First-principles data

Q: What does AM05 give for a Zn atom occupying an Al lattice site (ZnAl) in MoRu$_3$Al$_2$ in P4/mmm, no. 123 (1 in 8) (remark: doubtful: it includes the strain energy of another functional's geometry)?
A: The substitution energy is 1.6 eV.

Task: estimate the r2SCAN meta-GGA result for a Te atom occupying a P lattice site (TeP) (site 2 of 5) in In$_6$P$_5$As in Pm, no. 6 (1 in 10) (remark: doubtful).
Answer: substitution energy 0.8 eV

Q: What does r²SCAN+SOC give for a Sn atom occupying a Sc lattice site (SnSc) (15-fold site) in Sc$_5$Si$_3$ in P6$_3$/mcm, no. 193 (1 in 20) (remark: doubtful: it includes the strain energy of another functional's geometry)?
A: The substitution energy is 1.6 eV.

Task: estimate the BEEF-vdW result for a Mo atom occupying a Ti lattice site (MoTi) (site 1 of 6) in Ti$_2$CN in P3m1, no. 156 (1 in 24) (remark: doubtful: it includes the strain energy of another functional's geometry).
Answer: substitution energy 2.4 eV